{"compound": "reaction Cu(CH3C(O)CHC(CH2)O)(P(CH3)3)* → Cu(P(CH3)3)* + CH3C(O)CHC(CH2)O* on Al/Cu-terminated η2-CuAl(001) (axes b < c < a)", "method": "rev-vdW-DF2", "transition-state Cu–O bond length for the bond being broken [Å]": 3.28, "abs(ν_imag) at the TS, rigid slab [cm⁻¹]": 48, "net Bader charge of the adsorbate at the transition state [e]": -2.03, "ZPE correction to E_a,fwd [eV]": 0.00}